Simulation summary

Compound  Symmetry  Functional  Highest principal long-wave refractive index  Energy of the single oscillator that stands for its dispersion [eV]
anti-Ruddlesden–Popper Ca4As2O  I4/mmm  r²SCAN with the gap of HSE06, with independent particles  2.62  4.4